Compound  Symmetry  System  Method  Remark  Result
clean (111) surface of iridium  -  surface Ir atom (bonded to H and 9 Ir, and to N of the adsorbate; 0.1 Å above the adsorbate-free surface's top heavy atom) beside the adsorbed product of the step NMe2* → MeN=CH2* + H* (earlier: NMe2 is adsorbed alone), coverage 0.98 per nm²  r2SCAN ΔSCF on r2SCAN+rVV10 geometries  its lab check passed, but had no case like this; the product may have lower forms  Ir 4f7/2 core-level binding energy relative to EF (calibrated against one experimental peak) 60.67 eV; EB(Ir 4f7/2) − EB(substrate Ir 4f7/2) -0.14 eV; initial-state contribution to the Ir 4f7/2 core-level shift relative to the substrate peak -0.25 eV; final-state component of the Ir 4f7/2 CLS (referenced to the substrate line) 0.11 eV
alpha-Al2O3  R-3c  Mg on Al's site next to interstitial H, net spin 2 μB at charge +2 and 1 μB at charge +1  DD-r2SCAN  it has rearranged away from the named sites; one charge is never the lowest (negative U); such values missed their lab check  Franck–Condon shift dFC in charge state +2, from the geometry of charge state +1 1.58 eV; Huang-Rhys parameter for charge state +2, from the relaxed geometry of charge state +1 23; ħω_eff, charge state q = +2, along the +2/+1 configuration coordinate 60 meV; Franck–Condon shift dFC in charge state +1, from the geometry of charge state +2 1.68 eV; Huang-Rhys parameter for charge state +1, from the relaxed geometry of charge state +2 24; ħω_eff, charge state q = +1, along the +2/+1 configuration coordinate 64 meV
dissociation of adsorbed CH3CH2OH into adsorbed CH3CHOH and H on Cl-precovered Mo(110) (8.9 Cl atoms per nm²)  -  1.12 nm² cell  RPBE//rev-vdW-DF2  the layer rearranges into a higher form than its reference, and a lower one may exist; an adsorbed state may be short-lived; only an estimate, as no saddle converged; the top lies below the separated reactants or products  reverse activation barrier from the separately adsorbed products -0.46 eV
SiO2 on Si3N4  -  O atom (bonded to 2 Si at 1.64 to 1.65 Å with an angle of 115°; 4.7 Å from the defect's centre; 1.4 Å into the amorphous SiO2 from the interface) at an O vacancy (charge 0; 5.2 Å into the amorphous SiO2 from the interface) in a stack  r2SCAN ΔSCF on HSE06 geometries  atoms' shifts narrowly missed their lab check; one small model of the interface  O 1s CLS vs. the same atom with the defect absent 0.02 eV
germanium-doped Zn2SnO4 (P4122) (Ge on 3.12% of Zn sites, 7.7 × 10²⁰ Ge atoms per cm³)  -  periodic array of neutral dopants, site beside 6 O, at the undoped r2SCAN lattice, site symmetry 2, no spin-orbit coupling  TASK on r2SCAN geometries  not checked against measurements  calculated forbidden energy gap of the dopant-free host 2.894 eV
the gas-phase silylation Co(EtCp)2 + SiH4 → Co(EtCp)(SiH3) + EtCpH  -  EtCpH: 1-ethylcyclopentadiene  r2SCAN-D4//ωB97X-D3(BJ)  not checked against measurements; the saddle lies below the separated products  ΔH‡(298 K) from separated reactants on the quartet surface 176.6 kJ mol⁻¹
the reaction TiCpCl3(g) + 2 SiHCl3(g) + 2 H2(g) → TiSi(s) + SiCl4(g) + CpH(g) + 5 HCl(g)  -  -  ωB97M(2) with measured sublimation enthalpies and rev-vdW-DF2's formation energy of the solid  the same calculation in ωB97M-V missed its lab check  ΔH_rxn(298 K) 4.39 eV
GaP  F-43m  interstitial Li at the Ga core of the perfect 60° dislocation, Burgers vector 1/2⟨110⟩, line along ⟨110⟩, glide plane (111), core structure: glide set, with a 5/7 ring and a single period, one defect per 15.4 Å of line  HSE06 on r2SCAN geometries  not checked against measurements; includes the potential of a charged line, which depends on the cell  Fermi level above the bulk VBM at which the defect at the core changes between charge states +1 and 0 1.06 eV; Fermi level above the bulk VBM at which the defect at the core changes between charge states 0 and -1 1.08 eV
zircon (ZrSiO4)  -  complex of substitutional aluminum on the silicon site and the oxygen vacancy (Al_Si–V_O), charge 0, spin 1/2, about Cs symmetry, nucleus: Si with 4 O at 1.63 to 1.65 Å, 5.51 Å from the atom with the most spin  HSE  the isotropic part lacks core polarization  ²⁹Si principal hyperfine coupling constant (smallest in magnitude) -15.4 MHz; intermediate-magnitude principal value of the ²⁹Si hyperfine tensor -15.6 MHz; ²⁹Si HF tensor principal value Aii (largest in magnitude) -17.3 MHz
polar o-ZrO2 with 6.25% of the cations replaced by Sn  -  (111) film at +2% biaxial strain, one quasi-random Zr30Sn2O64 cell, uniform polarization reversal with the polar and spacer layers swapping roles  GGA-PBEsol  not checked against measurements; another path to the same state is lower  switching barrier Eb 58.8 meV per formula unit
Si-Si bond cleavage in Si(SiH3)F2-SiH3 (a cluster model of silicon) by HF2⁻ in aqueous solution  -  2 further explicit waters, etchant at 1 mol/L, associative path  DLPNO-CCSD(T)/CBS//B3LYP-D4 plus ωB97M-V/SMD solvation  this method missed its lab check; in ωB97M-V/SMD it lies below a neighboring minimum, so is no barrier from that side  Gibbs energy of activation Δ‡G for TS1 measured from the isolated reactants (formation of the Si-F bond, 25 °C) 25.3 kJ mol⁻¹; Gibbs energy ΔG at 25 °C of the third TS referenced to the separated reactants (Si–O bond formation accompanied by 3 hydrogen transfers) 61.4 kJ mol⁻¹
CH3CH(CH3)OH adsorbed on the Si/Ti-terminated Ti5Si3(0001) surface  -  -  r2SCAN+rVV10//rev-vdW-DF2  the same calculation in rev-vdW-DF2 missed its lab check; run without spin, with rev-vdW-DF2's change with spin added; the program warned about an electronic state  binding energy to the surface (negative if bound) -1.33 eV; E_form (ref. CH4(g), H2O(g), H2(g)) 1.05 eV
one Ru atom on free-standing monolayer h-BN with a Stone-Wales defect  -  where it lands from above, in a periodic sheet of 72 atoms  r2SCAN+rVV10  the atom heals the defect  highest occupied level relative to vacuum on the atom side -4.57 eV
Si-Si bond cleavage in Si(SiH3)(OH)2-SiH3 (a cluster model of silicon) by OH⁻ in aqueous solution  -  no further explicit waters, etchant at 1 mol/L, associative path  DLPNO-CCSD(T)/CBS//B3LYP-D4 plus ωB97M-V/SMD solvation  this method missed its lab check; with so few waters the barrier may be far off  overall free-energy barrier ΔG‡ (25 °C, largest climb from the reactants or any earlier minimum) 59.0 kJ mol⁻¹; log10 of the per-bond transition state theory rate in s⁻¹ at 25 °C in 1 M etchant 2.5
interstitial O near the interface of orthorhombic Hf0.5Zr0.5O2(100) on amorphous SiO2  -  5.6 Å into the orthorhombic Hf0.5Zr0.5O2 from interface 2, bonded to 2 Hf + 1 O at charge 0, bonded to 2 Hf + 1 Zr at charge -2  HSE  one site in one model; a metastable level; this method missed its lab check  thermodynamic transition level (0/-1) with respect to the valence band maximum of orthorhombic Hf0.5Zr0.5O2 2.88 eV; E_CBM(orthorhombic Hf0.5Zr0.5O2) − ε(0/-1) 2.69 eV; thermodynamic transition level ε(0/-1) relative to the valence band maximum of amorphous SiO2 3.25 eV; E_CBM(a-SiO2) − ε(0/-1) 4.22 eV; thermodynamic transition level (-1/-2) with respect to the valence band maximum of orthorhombic Hf0.5Zr0.5O2 1.76 eV; E_CBM(orthorhombic Hf0.5Zr0.5O2) − ε(-1/-2) 3.81 eV
isolated slab with 8 metal-atom layers built from bulk P42/nmc Hf0.5Zr0.5O2 in the (112) orientation  -  indexed on a 3.6 × 3.6 × 5.2 Å cell, Hf and Zr in alternate planes, with 1 × (O replaced by 2 F) on each face per 37 Å² cell  HSE06 on r2SCAN+rVV10 geometries  not checked against measurements; it may have no barrier to the lower form; only metastable  specific surface energy (mean of both faces, relative to the crystal and free HF and H2O at 0 K) 0.20 J m-2; ΔE vs. bulk m-phase (P21/c) and free HF and H2O at 0 K 182.4 meV per cation; abs. face-to-face vacuum-level offset 0.24 eV